monoclinic hafnium oxide, Sn_Hf, net spin 1 μB at charge -1 and 0 μB at charge -2 by r2SCAN (remark: one charge is never the lowest (negative U)) => mass-weighted displacement ΔQ between charge states -1 and -2 2.00 amu^½ Å, largest atom displacement on changing charge state, -1/-2 0.18 Å